{"compound": "Na3AuC2O6", "space_group": "C2/m, #12", "method": "r²SCAN", "net magnetic moment μ [Bohr magnetons per atom]": 0.00}